When diffusion of interstitial In in baddeleyite-type HfO<sub>2</sub> (path: the lowest for long-range travel within one plane, charge +3) is calculated with r2SCAN (remark: a rival form or path lies close; it may have changed its form; not checked against measurements), the migration energy at +2% biaxial strain in the (001) plane is 2.289 eV.